Relaxed structures from a DFT study of these cases:
- an N vacancy with added 2 H near the interface of Al2SiO5 on GaN(0001)
- an N vacancy near the interface of Al2SiO5 on GaN(0001)

They can include metastable forms and reference structures, such as a clean host or a free molecule. Learned potentials proposed many of the starting structures, and made any amorphous part.

A periodic cell (Al30Ga75H6N74O76Si15, charge +3), relaxed in r2SCAN:
276
Lattice="11.4785 0 0 -0.4415 11.47 0 0.5053 -0.5656 23.5528" pbc="T T T"
N 3.582 0.922 0.032
N 0.985 10.136 0.03
N 0.459 1.659 0.052
N 2.688 3.959 0.077
N 8.059 5.552 0.085
N 10.265 7.845 0.056
N 7.226 8.604 0.073
N 9.368 10.866 0.092
Ga 8.451 0.714 0.53
Ga 5.378 1.495 0.492
Ga 3.626 7.531 0.548
Ga 7.559 3.737 0.566
Ga 4.499 4.514 0.569
Ga 1.401 5.291 0.613
Ga 9.864 6.003 0.603
Ga 6.682 6.823 0.644
Ga 0.57 8.33 0.646
Ga 5.837 9.834 0.58
Ga 2.801 10.558 0.598
Ga 2.235 2.191 0.683
Ga 10.685 3.003 0.655
Ga 8.93 9.077 0.741
Ga -0.343 11.375 0.714
N 8.452 0.687 2.506
N 5.383 1.447 2.483
N 7.581 3.743 2.53
N 4.498 4.502 2.547
N 3.601 7.562 2.546
N 5.829 9.884 2.545
N 2.276 2.194 2.617
N 10.67 2.981 2.602
N 1.408 5.299 2.574
N 9.807 6.041 2.571
N 6.704 6.813 2.603
N 0.543 8.334 2.589
N 2.74 10.619 2.568
N -0.366 11.377 2.637
N 8.927 9.101 2.661
Ga 6.696 0.187 3.18
Ga 3.63 0.93 3.19
Ga 0.507 1.7 3.235
Ga 8.89 2.469 3.182
Ga 5.815 3.232 3.157
Ga 2.736 4.006 3.173
Ga 11.125 4.771 3.204
Ga 8.029 5.528 3.183
Ga 4.928 6.287 3.178
Ga 1.865 7.065 3.226
Ga 10.255 7.815 3.231
Ga 7.133 8.598 3.219
Ga 4.065 9.34 3.178
Ga 0.982 10.116 3.228
Ga 9.331 10.9 3.233
N 5.813 3.237 5.125
N 2.727 4.007 5.145
N 6.694 0.18 5.155
N 3.612 0.942 5.175
N 0.503 1.698 5.19
N 8.891 2.464 5.152
N 11.12 4.766 5.161
N 8.023 5.529 5.153
N 4.925 6.291 5.154
N 1.849 7.073 5.189
N 10.239 7.835 5.194
N 7.121 8.607 5.188
N 4.055 9.353 5.159
N 0.96 10.128 5.193
N 9.334 10.9 5.191
Ga 11.541 -0.082 5.817
Ga 8.448 0.692 5.813
Ga 5.389 1.469 5.764
Ga 2.268 2.235 5.753
Ga 10.656 2.985 5.769
Ga 7.569 3.745 5.77
Ga 4.496 4.506 5.769
Ga 1.408 5.278 5.772
Ga 9.791 6.037 5.767
Ga 6.689 6.806 5.769
Ga 3.626 7.573 5.796
Ga 0.528 8.347 5.812
Ga 8.892 9.109 5.792
Ga 5.797 9.879 5.823
Ga 2.733 10.614 5.784
N 5.368 1.481 7.741
N 2.245 2.243 7.744
N 10.66 2.987 7.733
N 7.562 3.74 7.739
N 4.495 4.497 7.746
N 1.409 5.282 7.739
N 9.8 6.038 7.727
N 6.686 6.807 7.738
N 11.524 -0.086 7.809
N 8.438 0.688 7.79
N 3.628 7.576 7.771
N 0.534 8.371 7.795
N 8.881 9.109 7.764
N 5.77 9.891 7.823
N 2.725 10.632 7.787
Ga 3.601 0.979 8.181
Ga 11.124 4.763 8.333
Ga 8.022 5.531 8.316
Ga 1.864 7.061 8.346
Ga 10.219 7.831 8.314
Ga 6.66 0.223 8.431
Ga 0.477 1.711 8.364
Ga 8.9 2.485 8.356
Ga 5.811 3.238 8.425
Ga 2.734 4.024 8.357
Ga 4.936 6.271 8.378
Ga 7.111 8.589 8.369
Ga 0.966 10.162 8.421
Ga 9.303 10.876 8.435
Ga 4.01 9.341 8.468
O 3.403 1.026 10.174
H 2.899 0.192 10.277
N 8.923 2.499 10.314
N 11.153 4.756 10.312
N 8.05 5.536 10.26
N 1.867 7.068 10.302
N 10.22 7.815 10.274
N 7.079 8.579 10.339
N 6.612 0.258 10.405
N 0.447 1.703 10.357
N 5.817 3.201 10.404
N 2.741 4.034 10.358
N 4.96 6.195 10.354
N 9.261 10.861 10.45
N 3.998 9.251 10.497
N 0.972 10.21 10.467
Ga 9.806 6.03 10.83
Ga 0.469 8.294 10.796
Ga 2.144 2.337 10.903
Ga 7.594 3.77 10.908
Ga 1.414 5.321 10.918
Ga 6.712 6.766 10.913
Ga 5.8 9.896 10.88
Ga 11.446 -0.054 11.046
Ga 8.399 0.766 10.98
Ga 10.644 3.017 10.961
Ga 8.852 9.022 11.018
Ga 4.521 4.455 11.051
Ga 3.662 7.379 11.065
Ga 5.411 1.516 11.42
Ga 2.521 9.816 11.599
H 8.902 8.521 12.473
O 1.148 8.602 12.556
O 2.181 2.099 12.739
O 7.88 3.881 12.729
O 9.904 5.793 12.713
O 6.883 6.423 12.715
O 8.485 1.209 12.829
O 1.258 5.488 12.839
O 5.809 10.281 12.754
O 11.142 0.339 12.939
O 11.067 3.171 12.922
O 4.248 4.099 12.946
O 3.599 7.102 12.88
H 4.755 10.285 12.941
O 3.446 10.22 13.139
Al 0.6 1.78 13.547
Al 3.857 2.202 13.522
Al 11.213 4.873 13.455
Al 8.304 5.507 13.465
Al 9.551 0.218 13.833
Al 2.322 6.509 13.857
O 8.162 10.151 13.896
Al 8.273 2.634 13.985
Si 0.625 8.848 14.092
Si 6.53 10.083 14.231
O 10.546 8.845 14.276
Al 6.427 6.99 14.355
Si 4.39 4.657 14.503
O 1.36 10.209 14.533
O 3.487 0.861 14.581
Si 2.89 10.766 14.579
O 8.23 6.978 14.654
O 6.1 8.621 14.702
O 8.884 4.319 14.822
Al 8.905 8.623 14.755
O 6.866 2.485 14.945
O 5.642 5.54 14.883
O 1.199 7.505 14.889
O 4.089 3.165 15.135
O 3.059 5.457 15.13
O 6.496 -0.276 15.232
O 9.409 1.34 15.191
O 0.718 1.632 15.219
O 11.238 5.274 15.229
Si 9.848 4.763 16.03
O 3.586 10.306 15.996
O 8.656 9.446 16.231
Al 0.158 6.792 16.36
Si 6.643 2.476 16.51
Al 1.153 0.911 16.666
Al 5.663 -0.318 16.761
Al 3.685 2.45 16.815
O 5.31 1.544 16.856
O 10.186 3.408 16.869
O 9.71 6.129 16.9
O 0.842 10.671 16.949
Al 9.501 1.52 16.981
O 1.798 3.544 16.997
Al 2.83 5.088 17.021
O 6.633 3.926 17.173
O 11.201 8.254 17.181
O 2.764 1.045 17.371
O 7.757 1.626 17.423
O 1.495 6.249 17.373
Al 2.696 10.694 17.559
O 3.903 6.634 17.694
O 6.731 6.808 17.68
Si 8.191 9.768 17.707
O 6.567 10.161 17.736
Al 0.289 3.284 17.793
O 4.062 3.94 17.75
O 11.344 1.441 17.882
Si 0.39 9.458 17.947
O 9.408 -0.194 18.072
Al 8.444 6.741 18.202
O 2.013 9.084 18.252
O 4.267 10.877 18.323
Si 5.354 6.928 18.505
Al 2.44 7.362 18.479
Al 5.633 4.122 18.592
O 8.541 8.487 18.628
Al 10.722 0.175 19.234
O 11.328 4.142 19.222
O 8.831 5.314 19.225
O 5.006 8.338 19.227
O 11.145 10.168 19.166
O 9.176 2.554 19.271
Al 5.515 10.074 19.256
Al 7.559 1.736 19.355
O 5.432 5.624 19.529
O 6.216 2.818 19.601
Si 9.737 4.077 19.652
O 7.159 0.067 19.955
O 2.049 6.94 20.052
O 10.652 0.909 20.89
O 5.375 10.033 21.097
O 1.708 -0.389 21.26
O 7.694 2.005 21.296
O 1.409 2.557 21.281
O 10.066 3.77 21.272
O 2.319 4.722 21.303
O 9.366 7.308 21.276
O 2.93 9.054 21.349
O 8.059 9.836 21.34
O 4.617 2.629 21.389
O 6.347 7.516 21.353
O 0.231 8.629 21.437
Si 6.247 2.943 21.505
Al 0.44 4.224 21.538
O 6.697 4.487 21.48
Al 5.673 5.888 21.516
O 0.233 6.003 21.455
Si 2.43 6.346 21.498
O 4.055 6.69 21.484
Si 6.787 10.798 21.493
Al 9.434 2.115 21.62
Al 4.605 8.456 21.569
Al 0.823 0.984 21.748
Al 7.924 8.131 21.743
Al 3.046 3.199 21.78
Si 10.852 7.307 21.846
Si 1.509 9.584 21.804
H 4.038 0.351 22.563
H 8.512 4.996 22.617
H 9.866 10.221 22.625
N 7.187 -0.34 23.26
N 6.316 2.688 23.403
N 2.307 6.521 23.362
N 9.454 1.922 23.478
N 11.675 4.161 23.496
N 5.466 5.719 23.529
N 4.618 8.74 23.514

A periodic cell (Al30Ga75H6N74O76Si15, charge +3), relaxed in r2SCAN:
276
Lattice="11.4785 0 0 -0.4415 11.47 0 0.5053 -0.5656 23.5528" pbc="T T T"
N 3.58 0.92 0.03
N 0.984 10.132 0.033
N 0.46 1.657 0.056
N 2.691 3.955 0.073
N 8.062 5.548 0.082
N 10.267 7.84 0.055
N 7.227 8.604 0.065
N 9.369 10.864 0.091
Ga 8.449 0.706 0.534
Ga 5.377 1.493 0.488
Ga 3.627 7.528 0.543
Ga 7.558 3.737 0.568
Ga 4.502 4.511 0.563
Ga 1.401 5.286 0.608
Ga 9.866 5.998 0.6
Ga 6.686 6.822 0.636
Ga 0.57 8.325 0.645
Ga 5.837 9.83 0.574
Ga 2.801 10.554 0.596
Ga 2.236 2.189 0.684
Ga 10.689 3.001 0.661
Ga 8.931 9.073 0.735
Ga -0.342 11.373 0.715
N 8.451 0.682 2.507
N 5.38 1.445 2.481
N 7.58 3.741 2.53
N 4.497 4.498 2.543
N 3.6 7.558 2.541
N 5.828 9.881 2.54
N 2.275 2.192 2.618
N 10.671 2.978 2.607
N 1.407 5.294 2.571
N 9.808 6.037 2.569
N 6.704 6.811 2.596
N 0.542 8.331 2.588
N 2.738 10.617 2.567
N -0.366 11.375 2.639
N 8.928 9.097 2.656
Ga 6.693 0.183 3.176
Ga 3.628 0.926 3.189
Ga 0.507 1.696 3.24
Ga 8.889 2.465 3.181
Ga 5.814 3.23 3.154
Ga 2.735 4.003 3.173
Ga 11.125 4.769 3.206
Ga 8.029 5.527 3.181
Ga 4.929 6.285 3.171
Ga 1.864 7.061 3.223
Ga 10.254 7.812 3.229
Ga 7.134 8.595 3.213
Ga 4.063 9.336 3.173
Ga 0.981 10.112 3.228
Ga 9.331 10.895 3.233
N 6.691 0.179 5.149
N 5.812 3.234 5.12
N 4.924 6.289 5.147
N 3.606 0.938 5.178
N 0.502 1.695 5.2
N 8.89 2.462 5.15
N 2.725 4.002 5.15
N 11.118 4.762 5.164
N 8.023 5.527 5.15
N 1.845 7.069 5.188
N 10.237 7.833 5.192
N 7.121 8.605 5.178
N 4.051 9.35 5.152
N 0.958 10.124 5.194
N 9.334 10.896 5.189
Ga 11.539 -0.089 5.821
Ga 8.446 0.688 5.809
Ga 5.386 1.467 5.757
Ga 2.267 2.23 5.76
Ga 10.651 2.982 5.772
Ga 7.567 3.743 5.767
Ga 4.498 4.505 5.763
Ga 1.404 5.277 5.771
Ga 9.788 6.037 5.767
Ga 6.689 6.806 5.764
Ga 3.624 7.57 5.792
Ga 0.524 8.344 5.813
Ga 8.888 9.107 5.793
Ga 5.795 9.874 5.814
Ga 2.732 10.607 5.786
N 5.36 1.482 7.731
N 10.653 2.982 7.743
N 7.56 3.737 7.736
N 4.498 4.495 7.739
N 1.403 5.279 7.742
N 9.798 6.038 7.728
N 6.686 6.808 7.729
N 11.523 -0.092 7.818
N 8.436 0.685 7.779
N 2.244 2.238 7.771
N 3.624 7.57 7.763
N 0.529 8.369 7.796
N 8.877 9.11 7.762
N 5.766 9.889 7.799
N 2.723 10.625 7.794
Ga 3.604 0.965 8.179
Ga 2.741 4.034 8.342
Ga 11.116 4.762 8.334
Ga 8.017 5.531 8.311
Ga 1.86 7.063 8.344
Ga 10.211 7.834 8.322
Ga 6.654 0.216 8.413
Ga 0.463 1.702 8.361
Ga 8.888 2.476 8.362
Ga 5.811 3.234 8.422
Ga 4.938 6.272 8.368
Ga 7.101 8.595 8.375
Ga 0.965 10.154 8.434
Ga 9.294 10.874 8.44
Ga 4.022 9.332 8.473
O 3.381 0.997 10.219
H 2.855 0.168 10.291
N 8.907 2.483 10.319
N 11.142 4.75 10.323
N 8.047 5.534 10.253
N 4.963 6.19 10.338
N 1.857 7.064 10.301
N 10.21 7.825 10.279
N 7.061 8.589 10.327
N 6.593 0.268 10.352
N 0.44 1.697 10.389
N 5.817 3.196 10.402
N 2.75 4.046 10.363
N 4 9.227 10.475
N 0.981 10.21 10.492
N 9.255 10.868 10.453
Ga 2.147 2.34 10.798
Ga 9.793 6.041 10.828
Ga 0.461 8.298 10.811
Ga 7.594 3.773 10.911
Ga 1.4 5.329 10.902
Ga 6.711 6.782 10.895
Ga 8.366 0.741 11.004
Ga 10.614 3.014 10.964
Ga 4.545 4.463 11.05
Ga 8.819 9.033 11.026
Ga 5.769 9.906 10.971
Ga 11.436 -0.074 11.063
Ga 3.664 7.371 11.054
Ga 5.461 1.484 11.402
Ga 2.562 9.805 11.613
H 8.908 8.6 12.494
O 1.127 8.524 12.567
O 6.126 10.471 12.637
O 7.884 3.897 12.732
O 9.892 5.822 12.715
O 6.872 6.423 12.694
O 8.528 1.234 12.84
O 2.126 2.446 12.799
O 11.008 3.184 12.95
H 2.05 3.422 12.894
O 1.284 5.364 12.868
O 3.601 6.99 12.85
O 11.153 0.344 12.967
O 4.314 4.071 12.965
O 3.489 10.107 13.114
Al 11.169 4.892 13.473
Al 8.283 5.533 13.473
Al 0.496 1.803 13.604
Al 4.146 2.177 13.564
Al 9.537 0.22 13.876
Al 2.325 6.478 13.861
Al 8.287 2.652 13.988
O 8.226 10.16 14.038
Si 0.633 8.816 14.101
Si 6.517 10.137 14.131
Al 6.406 7.041 14.313
O 10.562 8.758 14.337
O 3.398 0.844 14.371
Si 4.423 4.664 14.522
O 1.361 10.188 14.516
Si 2.914 10.729 14.475
O 8.199 6.999 14.648
O 6.057 8.671 14.597
O 8.883 4.338 14.828
Al 8.907 8.63 14.819
O 6.849 2.489 14.916
O 5.654 5.578 14.885
O 1.237 7.481 14.905
O 3.07 5.424 15.136
O 6.515 -0.261 15.213
O 9.431 1.382 15.213
O 0.732 1.68 15.249
O 4.152 3.153 15.153
O 11.228 5.293 15.238
O 3.589 10.366 15.939
Si 9.837 4.787 16.044
O 8.729 9.358 16.345
Al 0.172 6.801 16.366
Si 6.63 2.464 16.491
Al 5.678 -0.333 16.724
Al 1.146 0.892 16.669
O 5.295 1.54 16.839
Al 3.675 2.47 16.849
O 10.204 3.433 16.871
O 9.696 6.15 16.91
O 0.835 10.655 16.929
Al 9.497 1.559 17.02
O 1.837 3.542 17.01
Al 2.853 5.101 17.039
O 6.64 3.917 17.152
O 11.222 8.231 17.238
O 2.764 1.039 17.341
O 7.738 1.611 17.404
O 1.505 6.242 17.38
Al 2.707 10.69 17.503
O 3.91 6.637 17.696
O 6.737 6.813 17.693
O 6.574 10.148 17.743
Al 0.311 3.288 17.783
O 4.084 3.954 17.766
Si 8.196 9.755 17.771
O 11.352 1.443 17.881
Si 0.406 9.462 17.959
O 9.395 -0.189 18.12
Al 8.447 6.754 18.229
O 2.035 9.094 18.239
O 4.27 10.864 18.284
Si 5.359 6.933 18.513
Al 2.445 7.371 18.481
Al 5.665 4.133 18.586
O 8.509 8.485 18.731
Al 10.727 0.182 19.246
O 9.189 2.54 19.201
O 11.343 4.131 19.221
O 8.837 5.298 19.222
O 4.993 8.338 19.237
Al 5.504 10.078 19.246
O 11.171 10.188 19.173
Al 7.566 1.726 19.342
O 5.443 5.626 19.533
O 6.236 2.825 19.595
Si 9.745 4.058 19.633
O 7.139 0.073 19.957
O 2.048 6.941 20.051
O 10.657 0.913 20.901
O 5.367 10.033 21.093
O 1.712 -0.392 21.269
O 7.717 2.014 21.28
O 1.42 2.551 21.277
O 10.066 3.744 21.252
O 2.32 4.72 21.297
O 9.364 7.301 21.28
O 8.057 9.846 21.343
O 4.628 2.639 21.378
O 0.227 5.994 21.45
O 6.346 7.518 21.351
O 0.229 8.624 21.437
O 2.926 9.046 21.351
Si 6.26 2.947 21.494
Al 0.443 4.217 21.524
O 6.709 4.491 21.479
Al 5.678 5.888 21.514
Si 2.433 6.344 21.495
O 4.057 6.685 21.481
Si 6.778 10.798 21.491
Al 9.443 2.103 21.648
Al 4.605 8.452 21.56
Al 7.925 8.136 21.729
Al 0.831 0.983 21.753
Al 3.055 3.199 21.774
Si 10.852 7.3 21.844
Si 1.508 9.579 21.806
H 4.035 0.348 22.562
H 8.514 4.992 22.614
H 9.868 10.221 22.625
N 7.184 -0.34 23.258
N 6.321 2.685 23.394
N 2.307 6.516 23.359
N 9.455 1.917 23.494
N 11.674 4.154 23.489
N 5.468 5.716 23.526
N 4.617 8.737 23.509

A periodic cell (Al30Ga75H6N74O76Si15, charge +3), relaxed in r2SCAN:
276
Lattice="11.4785 0 0 -0.4415 11.47 0 0.5053 -0.5656 23.5528" pbc="T T T"
N 3.584 0.911 0.037
N 0.985 10.119 0.039
N 0.465 1.65 0.061
N 2.696 3.945 0.078
N 8.07 5.535 0.084
N 10.272 7.827 0.051
N 7.232 8.6 0.063
N 9.375 10.857 0.093
Ga 8.448 0.692 0.534
Ga 5.381 1.485 0.493
Ga 3.636 7.518 0.542
Ga 7.561 3.728 0.578
Ga 4.508 4.499 0.567
Ga 1.405 5.271 0.611
Ga 9.875 5.987 0.599
Ga 6.696 6.813 0.631
Ga 0.573 8.314 0.645
Ga 5.841 9.824 0.574
Ga 2.805 10.543 0.594
Ga 2.241 2.18 0.69
Ga 10.697 2.99 0.67
Ga 8.94 9.062 0.729
Ga -0.334 11.365 0.721
N 8.466 0.668 2.515
N 5.395 1.432 2.49
N 7.593 3.726 2.542
N 3.615 7.541 2.542
N 5.843 9.867 2.548
N 2.291 2.177 2.626
N 10.692 2.962 2.618
N 4.51 4.479 2.553
N 1.424 5.274 2.578
N 9.826 6.02 2.572
N 6.723 6.792 2.594
N 0.558 8.315 2.59
N 2.752 10.604 2.567
N -0.347 11.365 2.647
N 8.948 9.082 2.651
Ga 6.708 0.173 3.18
Ga 3.642 0.91 3.196
Ga 8.909 2.454 3.183
Ga 5.828 3.214 3.169
Ga 2.751 3.984 3.19
Ga 11.142 4.754 3.217
Ga 8.049 5.512 3.188
Ga 4.947 6.267 3.17
Ga 1.879 7.042 3.223
Ga 10.273 7.795 3.23
Ga 7.158 8.575 3.201
Ga 4.072 9.321 3.169
Ga 0.998 10.096 3.233
Ga 9.353 10.877 3.231
Ga 0.53 1.683 3.258
N 5.835 3.212 5.144
N 4.951 6.268 5.146
N 6.718 0.167 5.169
N 3.632 0.917 5.186
N 0.54 1.678 5.224
N 8.924 2.451 5.157
N 2.749 3.973 5.175
N 11.145 4.746 5.177
N 8.05 5.505 5.16
N 1.867 7.045 5.185
N 10.266 7.813 5.192
N 7.161 8.573 5.168
N 4.065 9.331 5.152
N 0.985 10.106 5.2
N 9.368 10.874 5.189
Ga 11.572 -0.108 5.836
Ga 8.496 0.676 5.785
Ga 5.391 1.449 5.778
Ga 2.309 2.198 5.808
Ga 10.689 2.967 5.789
Ga 7.594 3.724 5.779
Ga 4.52 4.491 5.78
Ga 1.432 5.257 5.79
Ga 9.817 6.022 5.781
Ga 6.713 6.779 5.767
Ga 3.643 7.543 5.782
Ga 0.553 8.323 5.82
Ga 8.926 9.084 5.797
Ga 5.826 9.832 5.756
Ga 2.751 10.597 5.807
N 9.832 6.026 7.742
N 6.712 6.779 7.736
N 3.649 7.54 7.745
N 5.817 9.821 7.744
N 11.559 -0.11 7.832
N 8.499 0.67 7.771
N 5.392 1.436 7.784
N 2.308 2.189 7.837
N 10.698 2.965 7.761
N 7.589 3.715 7.753
N 4.526 4.481 7.76
N 1.44 5.259 7.759
N 0.566 8.345 7.793
N 8.926 9.089 7.77
N 2.744 10.598 7.814
Ga 6.731 0.118 8.204
Ga 8.055 5.515 8.325
Ga 3.641 0.9 8.353
Ga 0.507 1.681 8.394
Ga 8.932 2.471 8.377
Ga 5.833 3.232 8.44
Ga 2.77 4.009 8.377
Ga 11.152 4.753 8.355
Ga 4.956 6.266 8.395
Ga 1.891 7.049 8.371
Ga 10.268 7.817 8.363
Ga 7.161 8.553 8.362
Ga 4.063 9.297 8.408
Ga 0.978 10.117 8.47
Ga 9.343 10.851 8.458
H 6.41 1.244 9.825
N 8.958 2.508 10.332
N 11.18 4.763 10.336
N 8.078 5.548 10.263
N 1.912 7.059 10.318
N 10.29 7.835 10.313
N 7.115 8.608 10.315
N 6.656 0.408 10.364
O 3.533 0.879 10.406
N 0.498 1.685 10.415
N 5.834 3.205 10.442
N 2.781 4.003 10.38
N 4.953 6.256 10.365
N 4.07 9.308 10.374
N 0.964 10.159 10.526
N 9.277 10.876 10.469
Ga 2.257 2.24 10.802
Ga 7.623 3.789 10.933
Ga 1.451 5.316 10.919
Ga 9.833 6.059 10.854
Ga 6.726 6.789 10.891
Ga 0.567 8.292 10.947
Ga 5.806 9.883 10.924
Ga 10.679 3.026 10.977
Ga 8.886 9.024 11.038
Ga 11.471 -0.082 11.083
Ga 8.461 0.786 11.052
Ga 4.549 4.514 11.068
Ga 3.654 7.502 11.113
Ga 2.771 10.486 11.148
Ga 5.348 1.562 11.582
H 8.916 8.588 12.508
O 6.151 10.572 12.539
O 7.883 3.902 12.75
O 9.887 5.822 12.74
O 6.865 6.411 12.682
O 0.973 8.057 12.749
O 2.116 2.513 12.825
H 1.983 3.494 12.846
O 8.534 1.252 12.87
O 1.311 5.312 12.88
O 3.614 7.052 12.89
O 3.394 10.331 12.861
O 11.142 0.366 12.972
O 11 3.192 12.955
O 4.272 4.131 12.974
Al 11.18 4.899 13.483
Al 8.271 5.544 13.492
Al 0.498 1.821 13.603
Al 3.991 2.281 13.63
Al 2.209 6.633 13.803
Al 9.545 0.239 13.914
Al 8.265 2.665 14.022
Si 6.502 10.187 14.049
O 8.201 10.185 14.011
Si 0.564 8.762 14.155
Al 6.357 7.064 14.27
O 1.334 10.159 14.344
Si 2.857 10.766 14.317
O 3.285 0.891 14.376
O 6.012 8.713 14.442
O 10.504 8.841 14.43
Si 4.335 4.761 14.519
O 8.145 7.026 14.652
Al 8.847 8.655 14.835
O 6.807 2.507 14.915
O 8.839 4.353 14.854
O 5.593 5.635 14.893
O 6.475 -0.242 15.147
O 2.991 5.518 15.122
O 1.199 7.527 15.082
O 9.382 1.396 15.249
O 4.07 3.241 15.179
O 11.209 5.293 15.249
O 0.658 1.679 15.255
O 3.541 10.358 15.788
Si 9.819 4.794 16.047
O 8.664 9.399 16.348
Al 0.134 6.796 16.444
Si 6.563 2.473 16.484
Al 1.083 0.836 16.638
Al 5.635 -0.327 16.657
O 5.223 1.545 16.802
O 0.776 10.582 16.826
Al 3.582 2.479 16.855
O 10.186 3.44 16.871
O 9.671 6.155 16.913
O 1.827 3.524 16.973
Al 2.823 5.113 17.019
Al 9.444 1.597 17.059
O 6.577 3.92 17.156
O 2.702 0.995 17.298
O 7.668 1.609 17.398
O 1.463 6.202 17.447
O 11.148 8.187 17.369
Al 2.669 10.643 17.373
O 3.885 6.64 17.704
O 6.717 6.815 17.709
O 6.531 10.164 17.726
Al 0.305 3.267 17.754
O 4.025 3.948 17.802
Si 8.151 9.773 17.785
O 11.326 1.43 17.869
Si 0.38 9.457 17.957
O 9.348 -0.178 18.158
Al 8.429 6.76 18.241
O 2.013 9.083 18.195
O 4.217 10.815 18.186
Si 5.334 6.931 18.52
Al 2.414 7.36 18.496
Al 5.613 4.126 18.596
O 8.47 8.497 18.736
O 9.175 2.525 19.141
Al 10.707 0.205 19.243
O 11.342 4.097 19.205
O 8.839 5.289 19.218
Al 5.447 10.087 19.215
O 11.206 10.252 19.161
Al 7.541 1.721 19.327
O 4.969 8.335 19.253
O 5.422 5.623 19.544
O 6.225 2.832 19.605
Si 9.742 4.038 19.61
O 7.084 0.081 19.944
O 2.043 6.954 20.081
O 10.651 0.915 20.909
O 5.339 10.037 21.081
O 10.057 3.715 21.231
O 1.714 -0.399 21.288
O 7.723 2.006 21.267
O 1.421 2.545 21.28
O 2.317 4.717 21.302
O 9.358 7.316 21.275
O 8.037 9.86 21.329
O 4.63 2.638 21.389
O 11.664 5.969 21.434
O 6.347 7.518 21.35
O 0.227 8.616 21.437
O 2.926 9.038 21.363
Si 6.264 2.945 21.489
Al 0.437 4.206 21.515
O 6.72 4.487 21.484
Al 5.689 5.883 21.513
Si 2.452 6.338 21.506
O 4.068 6.677 21.493
Al 4.607 8.447 21.549
Si 6.751 10.802 21.474
Al 9.44 2.089 21.667
Al 7.92 8.15 21.722
Al 0.831 0.977 21.754
Al 3.054 3.194 21.778
Si 10.846 7.289 21.836
Si 1.506 9.569 21.812
H 4.039 0.341 22.568
H 8.522 4.973 22.616
H 9.88 10.218 22.626
N 7.178 -0.347 23.254
N 6.329 2.675 23.397
N 2.309 6.504 23.362
N 9.457 1.907 23.51
N 11.677 4.14 23.487
N 5.477 5.705 23.53
N 4.623 8.728 23.509
